Computed values

Formula & Space group & Case & Method & Remark & Result \\
\hline
CdZnSSe & P3m1 & +1.5% biaxial strain in the (0001) plane, other dimensions held & TASK & - & reciprocal of the direction-averaged inverse hole effective mass 0.489 mₑ \\
rhombohedral Pb3P2O8 & - & +2% isotropic strain within the (11-20) plane & LDA & doubtful & reciprocal of the direction-averaged inverse hole effective mass 1.702 mₑ \\
2H delafossite InCuO2 & - & at a pressure of 3 GPa & PBEsol & doubtful & reciprocal of the direction-averaged inverse hole effective mass 2.801 mₑ \\
PbSiPAs & R3m & - & LDA & doubtful & reciprocal of the direction-averaged inverse hole effective mass 0.384 mₑ \\
MgSnO2 & Pm & - & rev-vdW-DF2 & - & reciprocal of the direction-averaged inverse hole effective mass 0.835 mₑ \\
ordered InSe0.5S0.5 & - & freestanding sheet, -1.5% equibiaxial in-plane strain & PBE & doubtful & reciprocal of the direction-averaged inverse hole effective mass 4.183 mₑ \\
GeHf3O8 & C2 & - & PBEsol & doubtful & reciprocal of the direction-averaged inverse hole effective mass 1.888 mₑ \\
rhombohedral KNbO3 & - & +2% isotropic strain within the (0001) plane & LDA & doubtful & reciprocal of the direction-averaged inverse hole effective mass 1.565 mₑ \\
α-Ga2O3 & R-3c & -2% uniaxial strain parallel to [0001] & LDA & - & reciprocal of the direction-averaged inverse hole effective mass 1.436 mₑ; energy relative to the unstrained structure 3.492 meV/atom; uniaxial stress (tension positive) -5.843 GPa \\
PbZrO3 & P4mm & -1% isotropic strain within the (001) plane & PBEsol & - & reciprocal of the direction-averaged inverse hole effective mass 0.540 mₑ; energy relative to the unstrained structure 2.041 meV/atom; average in-plane stress (σ_xx + σ_yy)/2 (tensile > 0) -2.068 GPa \\
lambda-Ta2O5 & - & at a pressure of 10 GPa & PBEsol & - & reciprocal of the direction-averaged inverse hole effective mass 1.679 mₑ \\
ordered Ge1.5Si1.5N4 & Cc & -1% isotropic strain within the (100) plane & r2SCAN+D3(BJ)-ATM & doubtful & reciprocal of the direction-averaged inverse hole effective mass 1.459 mₑ \\